Calculated properties

## Mg5CuO6 [C2/m]
r²SCAN results
a-axis lattice constant: 5.244 Å
b-axis length: 8.795 Å
lattice constant c: 5.248 Å

## Ga3AlP2As2 [Pm], Si substitutional on Ga (site 3 of 3), 8.33% Si
r²SCAN results
a-axis lattice constant: 5.519 Å
b-axis length: 3.964 Å
lattice constant c: 7.839 Å
avg. dopant–NN distance (4 neighbors): 2.322 Å
relative change in volume per atom: -0.344 %

## L12 VCo3, Al substitutional on Co, 1 in 24
r²SCAN results
a-axis lattice constant: 3.490 Å
avg. dopant–NN distance (12 neighbors): 2.514 Å
relative change in volume per atom: 1.193 %

## PdNi7Ge4 [Pm], Fe substitutional on Ni (site 2 of 7), 1 in 14
r²SCAN results
a-axis lattice constant: 5.152 Å
b-axis length: 3.794 Å
lattice constant c: 7.371 Å
avg. dopant–NN distance (13 neighbors): 2.589 Å
relative change in volume per atom: -0.198 %

## Sc4GeO8 [C2/m]
r²SCAN results
a-axis lattice constant: 12.19 Å
b-axis length: 3.094 Å
lattice constant c: 9.901 Å

## W2S3Se [P3m1], Cl substitutional on Se, 1 in 4
r2SCAN+D3(BJ) results
a-axis lattice constant: 3.182 Å
lattice constant c: 12.61 Å
avg. dopant–NN distance (3 neighbors): 2.518 Å
relative change in volume per atom: -0.724 %

## Zr6Ni2Si5Ge [P1], far pair
r²SCAN results
a-axis lattice constant: 5.305 Å
b-axis length: 7.610 Å
lattice constant c: 12.37 Å
closest separation of the Ge atom pair: 4.351 Å

## Nb5Si3 [Fmmm], Hf substituting for Nb (4-fold site), 1 in 20
r²SCAN results
a-axis lattice constant: 9.336 Å
b-axis length: 9.337 Å
lattice constant c: 11.89 Å
avg. dopant–NN distance (4 neighbors): 2.613 Å
relative change in volume per atom: 0.554 %

## Ti2Pt9Ge [P4/mmm]
r²SCAN results
a-axis lattice constant: 3.920 Å
lattice constant c: 11.81 Å

## YV2Pd9 [P4/mmm]
r²SCAN results
a-axis lattice constant: 3.944 Å
lattice constant c: 11.89 Å

## Fe2CoPdNi2, (100)-oriented film, about 11 Å thick (on the ordered crystal's own axes)
PBEsol results
a-axis lattice constant: 2.556 Å
b-axis length: 7.170 Å
average nearest-neighbour interatomic distance: 2.399 Å
thickness between the outermost atoms: 9.745 Å

## VSe2 [P63/mmc]
rVV10 results
a-axis lattice constant: 3.396 Å
lattice constant c: 25.03 Å

## Zr5C3Sn2 [C2/m], N substitutional on C (site 2 of 2), 1 in 9
r²SCAN results
a-axis lattice constant: 5.833 Å
b-axis length: 3.367 Å
lattice constant c: 17.40 Å
avg. dopant–NN distance (6 neighbors): 2.326 Å
relative change in volume per atom: -0.626 %

## Ca4NiO6 [R-3c], Se substitutional on O, 1 in 24
HSE06 results
a-axis lattice constant: 9.194 Å
lattice constant c: 11.33 Å
mean distance between the dopant and the closest atom: 1.784 Å
relative change in volume per atom: 4.866 %

## BaLaBi [I4/mmm]
r²SCAN results
a-axis lattice constant: 5.065 Å
lattice constant c: 18.83 Å

## HfTaMn2 [P4/mmm], Zr substitutional on Hf, 1 in 8
r²SCAN results
a-axis lattice constant: 3.091 Å
lattice constant c: 6.215 Å
avg. dopant–NN distance (8 neighbors): 2.730 Å
relative change in volume per atom: 0.197 %

## CuPtSb [F-43m]
r²SCAN results
a-axis lattice constant: 6.094 Å
calculated density: 11.17 g/cc
average nearest-neighbour interatomic distance: 2.639 Å
shortest interatomic distance d_min: 2.639 Å

## Au6Ag2Zn3 [C2/m]
r²SCAN results
remark: doubtful: the k-mesh, or the interpolation on it, may be too coarse
a-axis lattice constant: 9.736 Å
b-axis length: 3.587 Å
lattice constant c: 10.86 Å

## Co3NiCu4 [P3m1], Mn substituting for Co (site 1 of 3), 16.7% Mn
r²SCAN results
a-axis lattice constant: 2.506 Å
lattice constant c: 16.73 Å
avg. dopant–NN distance (12 neighbors): 2.534 Å
relative change in volume per atom: 1.788 %

## Sc2InN3 [Pmmm], Cd substitutional on In, 1 in 4
r²SCAN results
a-axis lattice constant: 3.226 Å
b-axis length: 4.565 Å
lattice constant c: 9.658 Å
avg. dopant–NN distance (6 neighbors): 2.354 Å
relative change in volume per atom: 0.325 %

## pyrite-type plumbic oxide
r²SCAN results
a-axis lattice constant: 5.366 Å

## chalcopyrite cadmium germanium diarsenide [I-42d], Zr substitutional on Cd, 1 in 8
r²SCAN results
a-axis lattice constant: 5.999 Å
lattice constant c: 11.34 Å
avg. dopant–NN distance (4 neighbors): 2.638 Å
relative change in volume per atom: 0.813 %

## CdZn2Se2Te [Cm], Cl substitutional on Se (next to 4 Zn), 1 in 12
r²SCAN results
a-axis lattice constant: 13.94 Å
b-axis length: 4.265 Å
lattice constant c: 12.01 Å
avg. dopant–NN distance (4 neighbors): 2.671 Å
relative change in volume per atom: 1.422 %

## BaLaNiBiO6 [Cm]
r²SCAN results
a-axis lattice constant: 9.907 Å
b-axis length: 5.755 Å
lattice constant c: 5.830 Å

## FePt [Pmma]
r²SCAN results
a-axis lattice constant: 4.331 Å
b-axis length: 2.730 Å
lattice constant c: 4.690 Å

## MgHg2STe2 [Cm]
r²SCAN results
a-axis lattice constant: 14.75 Å
b-axis length: 4.489 Å
lattice constant c: 6.245 Å

## Ir2CoGe4 [C2/m]
r²SCAN results
a-axis lattice constant: 11.83 Å
b-axis length: 3.475 Å
lattice constant c: 6.164 Å
calculated density: 10.68 g/cc
average nearest-neighbour interatomic distance: 2.369 Å
angle β between the conventional lattice vectors a and c: 115.7 deg

## ZnGeCS [P3m1]
PBEsol results
a-axis lattice constant: 3.396 Å
lattice constant c: 5.988 Å
calculated density: 5.054 g/cc
average nearest-neighbour interatomic distance: 2.081 Å
mean interatomic distance between germanium and its 3 nearest neighbouring atoms: 2.025 Å

## Sc4Ni5Zn [P4/mmm]
r²SCAN results
a-axis lattice constant: 3.123 Å
lattice constant c: 15.15 Å
calculated density: 6.053 g/cc
average nearest-neighbour interatomic distance: 2.653 Å
shortest interatomic distance d_min: 2.514 Å

## LaGa [C2/c]
r²SCAN results
a-axis lattice constant: 4.601 Å
b-axis length: 11.47 Å
lattice constant c: 4.251 Å

## Ti5Ru [P4/mmm]
r²SCAN results
a-axis lattice constant: 3.047 Å
lattice constant c: 10.57 Å
calculated density: 5.759 g/cc
average nearest-neighbour interatomic distance: 2.746 Å
shortest interatomic distance d_min: 2.640 Å

## zinc aluminum telluride (ZnAl2Te4) [P-42m], In substitutional on Zn, 1 in 4
r²SCAN results
a-axis lattice constant: 5.973 Å
lattice constant c: 6.221 Å
avg. dopant–NN distance (4 neighbors): 2.948 Å
relative change in volume per atom: 2.936 %